First-principles data

HSE06 + spin-orbit coupling run on AgYSrTe2S (space group #63), electrons as charge carriers finished: highest power factor over relaxation time (300 K) = 3.3 ×10¹⁰ W/(m K² s), highest power factor over relaxation time (600 K) = 9.6 ×10¹⁰ W/(m K² s), highest power factor over relaxation time (900 K) = 19 ×10¹⁰ W/(m K² s)
r²SCAN + spin-orbit coupling run on Sb2Se3 (space group #43), electrons as charge carriers (remark: The undoped crystal's own electrons and holes change the coefficient by 10 μV/K or more up to 10¹⁹ per cm³ at 600 K and up to 10²⁰ at 900 K, and the second set's often at heavier doping and lower temperature too. Those values hang on the gap, and on giving electrons and holes the same relaxation time. r2SCAN usually makes a gap too narrow. HSE06 gives these bands a gap of 0.39 eV) finished: highest power factor over relaxation time (300 K) = 11 ×10¹⁰ W/(m K² s), highest power factor over relaxation time (600 K) = 35 ×10¹⁰ W/(m K² s), highest power factor over relaxation time (900 K) = 61 ×10¹⁰ W/(m K² s)